We ran HSE06 at r²SCAN's lattice on Si incorporated on the Al sublattice neighboring Ti incorporated on the Al sublattice in aluminum nitride (AlN) (defect charge 0, C1 point symmetry) and found that its mean distance from Si to 3 N neighbours (for the defect's Si) is 1.758 Å.